Simulation summary

compound, space group, case, functional, result
Ba2ScIrO6, Fm-3m, -, r²SCAN, shear modulus 93 GPa; Young's modulus 234 GPa
TaNb2B2, P4/mbm, (211) surface, r²SCAN, surface energy 3.28 J/m²
rhombohedral LiPSn, "R-3m, #166", -, r²SCAN, density 4.19 g/cm³; energy above competing phases 24 meV/atom; cohesive energy 3.14 eV/atom; states at Fermi level 0.04 per eV per atom
tetragonal GeSTh, "I4/mmm, #139", -, r²SCAN, bulk modulus 105 GPa